First-principles data

At the GGA-PBE level, Zn3STe2 (C222) shows a mean electron effective mass of 0.10 m_e.